Calculated properties

[HSE06 on r2SCAN geometries] amorphous InGaZnO4 with a low mass density of 5.24 g cm⁻³, O atom (bonded to 1 In and 2 Ga; 3.13 Å from the defect) at an O vacancy holding two H (charge +2; as one H on metal and a hydroxyl; the missing O was bonded to 2 In and 2 Zn; nearest metals In at 2.0 Å, In at 2.2 Å, Zn at 2.2 Å, Zn at 2.3 Å and Ga at 3.4 Å) (remark: such values missed their lab check; a learned potential made the glass): ¹⁷O QCC (C_Q) = 5.35 MHz